Simulation summary

CaCu4Rh (F-43m, no. 216), neutral vacant copper site, 24-atom supercell
functional: r2SCAN
DOS near EF (about ±0.4 eV): 0.399 states/eV per atom

Al3Co6Ga5 (Pm, no. 6)
functional: PBEsol
formation energy from the elements: -0.39 eV per atom

Ge2HgTe8Zn3 (C2, no. 5)
functional: PET-OMAD-S (machine-learned potential)
bulk modulus: 34 GPa

CaPS3 (R-3), neutral Ca interstitial, 40-atom cell, from the pure elements
functional: rVV10
E_f: -1.02 eV

Ga3VZn3 (R-3m, no. 166), zinc-site nickel, on 1 of 12 sublattice sites
functional: OFR2
DOS near EF (about ±0.4 eV): 0.276 states/eV per atom

Ba3MoO6 (C2/m, no. 12)
functional: HISS
effective mass of electrons: 0.80 m_e

FeO4S (Pmn21, no. 31), (100) surface plane, 5.9 Å thick film
functional: PBEsol
remark: not the ground state
net magnetization: 0.67 μB/atom

HfS8V2Zr (C2/m, no. 12), two-dimensional crystal, 2-layer slab
functional: r2SCAN
net magnetization: 0.17 μB/atom

Mo4S8Se2Ti, molybdenum-site iron (site 2 of 4) in a sheet, on 1 of 8 sublattice sites
functional: r2SCAN
remark: doubtful
vacuum work function: 5.24 eV

Ca2GaPd3 (R-3m, no. 166), neutral vacant gallium site, 24-atom supercell
functional: MVS
DOS near EF (about ±0.4 eV): 0.358 states/eV per atom

F6GaIn (R-3, no. 148), indium-site cadmium, on 1 of 4 sublattice sites
functional: r2SCAN
average distance from the dopant site to its 6 nearest neighbors: 2.146 Å

FePd8 (I4/mmm)
functional: r2SCAN
DOS near EF (about ±0.4 eV): 0.841 states/eV per atom
DOS spin polarization near EF: -29.73 %
maximum atom-resolved spin moment: 3.516 μB

CuPtSb (F-43m, no. 216), (110) surface plane, 12.9 Å thick film
functional: HSEsol
calculated band-gap energy: 0.00 eV

γ-Nb5Si3, niobium-site manganese (8-fold site), on 1 of 20 sublattice sites
functional: r2SCAN+rVV10
DOS near EF (about ±0.4 eV): 0.673 states/eV per atom
DOS spin polarization near EF: 2.50 %
total magnetic moment per cell: 2.145 μB
maximum atom-resolved spin moment: 2.981 μB

Mg4PdZn2, (0001) film, about 7 Å thick (on the ordered crystal's own axes), with Cd for the outermost Mg
functional: PBEsol
DOS near EF (about ±0.2 eV): 0.409 states/eV per atom

Ga4Rh (P-421c, no. 114), (101) surface plane, 7.9 Å thick film
functional: PBEsol
vacuum work function: 3.95 eV